Calculated properties

With r²SCAN+D3(BJ)-ATM, we obtain for a nanosheet of monoclinic ordered SnMoS2.5Se1.5 (space group Cm) (1L) (remark: doubtful) an electron affinity of 5.16 eV.
With TASK, we obtain for a monoclinic Al6PAs5(1 0 0) slab (space group C2) (d_slab = 12.0 Å) an electron affinity of 3.89 eV.
With LDA, we obtain for a rhombohedral ordered Hg0.6Zn0.4Te(11-20) slab (space group R3m) (d_slab = 9.0 Å) an electron affinity of 4.38 eV.
With r²SCAN+rVV10, we obtain for a nanosheet of trigonal ZnSnSSe (space group P3m1) (2-layer) (remark: doubtful) an electron affinity of 3.86 eV.
Calculations on the (11-20) surface of Ge2HfTiO6 (space group R3m) (11.2 Å film) with TM yield an electron affinity of 2.72 eV.
Calculations on the (110) surface of CsZnInP2 (space group C2/m) (11.9 Å film) with PBEsol yield an electron affinity of 2.44 eV.
With r2SCAN, we obtain for a Hf substitutional on Bi in a sheet of Bi2NiF8 (1/6 substitution) (remark: not the ground state) an electron affinity of 4.24 eV.
With v2-sregTM, we obtain for a rhombohedral BiInTe2(11-20) slab (space group R-3m) (d_slab = 9.0 Å) an electron affinity of 3.92 eV.
With HISS+SOC, we obtain for a trigonal GaBaGeH(11-20) slab (space group P3m1) (d_slab = 10.8 Å) an electron affinity of 2.89 eV.
With r²SCAN+rVV10, we obtain for a trigonal CrTl2NaCl6(10-10) slab (space group P-3m1) (d_slab = 6.0 Å) an electron affinity of 4.14 eV.
With r²SCAN+D3(BJ)-ATM, we obtain for a nanosheet of trigonal Ac2SiBr2 (space group P-3m1) (1L) an electron affinity of 4.02 eV.
Calculations on Se substituting for S (next to 2 Hf and 1 Zr) in a sheet of Hf3ZrS8 (1 in 24) with TPSS yield an electron affinity of 5.18 eV.
With HISS, we obtain for an orthorhombic HgTl2Se2(0 1 0) slab (space group Pbam) (d_slab = 11.4 Å) an electron affinity of 4.12 eV.
With HISS, we obtain for the (100) surface of Ag2Ga2SSe3 (space group C2) (5.4 Å film) an electron affinity of 4.11 eV.
Calculations on a monoclinic Pb2HgBr4(0 0 1) slab (space group C2/m) (d_slab = 21.7 Å) with LDA yield an electron affinity of 4.89 eV.
With sX-LDA, we obtain for the (110) surface of LiI (space group Fm-3m) (6.3 Å film) an electron affinity of 2.55 eV. In experiments on LiI (Fm-3m), the electron affinity is 1.4 eV.
Calculations on a neutral Te-on-Se antisite (site 2 of 4) in a sheet of PtHf2Se4Te2 (simulation box of 27 atoms) with PBEsol yield an electron affinity of 4.45 eV.
With HSE06, we obtain for the (100) surface of GaAs (space group P42/mnm) (10.4 Å film) an electron affinity of 3.82 eV. Experimentally, GaAs (F-43m) has an electron affinity of 4 eV (single crystal, (100) face, photoemission yield spectroscopy).
Calculations on a trigonal AlGaInAs3(11-20) slab (space group P3m1) (d_slab = 8.2 Å) with PBEsol yield an electron affinity of 4.07 eV.
Calculations on a sheet of InSb5Te9 (space group Cm) (2 layers) with HISS (remark: doubtful) yield an electron affinity of 4.67 eV.
Calculations on a tetragonal ordered Mg0.8Zn0.2Se(1 0 0) slab (space group I-4m2) (d_slab = 8.3 Å) with BLYP yield an electron affinity of 3.17 eV.
Calculations on an orthorhombic ordered Ga0.5Al0.5N(0 1 0) slab (space group Pna21) (d_slab = 9.4 Å) with LAK yield an electron affinity of 3.08 eV.
Calculations on a hexagonal MoZnN2(11-20) slab (space group P63/mmc) (d_slab = 4.3 Å) with r²SCAN+rVV10 yield an electron affinity of 4.15 eV.
With HSE06@PBE, we obtain for a cubic Li2S(1 1 0) slab (d_slab = 16.1 Å) an electron affinity of 1.65 eV.